Calculations on La4Cu4O4SeS3 [P4mm] with r2SCAN yield an average vibrational frequency of the lanthanum atoms of 137 cm-1, an average vibrational frequency of the copper atoms of 90 cm-1, an average vibrational frequency of the oxygen atoms of 383 cm-1, an average vibrational frequency of the selenium atoms of 138 cm-1 and an average vibrational frequency of the sulfur atoms of 216 cm-1.
Calculations on Y2Zn17 [R-3m] with r2SCAN yield an average vibrational frequency of the yttrium atoms of 134 cm-1 and an average vibrational frequency of the zinc atoms of 142 cm-1.